Calculated properties

| compound | space group | system | theory | result |
|---|---|---|---|---|
| barytocalcite BaCa(CO₃)₂ | - | (101̄)-oriented surface, top layer O, then BaCO | r²SCAN | offset of occupied surface levels above the VB edge 0.37 eV; directionally averaged tensile surface stress 0.0 N/m |
| BaLa₂PdO₅ | P4/mbm | (110)-oriented surface, top layer half a layer of Ba₂O₂, then La | r²SCAN | offset of occupied surface levels above the VB edge 0.24 eV; bulk CBM minus lowest unoccupied surface-state energy 0.23 eV; directionally averaged tensile surface stress 0.6 N/m |